PbSn4SeTe4 (I4mm), (110) surface, 12.8 Å film; GGA-PBE; average nearest-neighbor distance ⟨dNN⟩ 2.967 Å; vertical distance between the film's topmost and bottommost nuclei 9.936 Å; shortest interatomic contact 2.747 Å
Mg3ZnO4 (magnesium zinc oxide) (P4/mmm), (110) facet, 6.4 Å thick film; GGA-PBE; average nearest-neighbor distance ⟨dNN⟩ 2.115 Å; vertical distance between the film's topmost and bottommost nuclei 4.436 Å; shortest interatomic contact 2.090 Å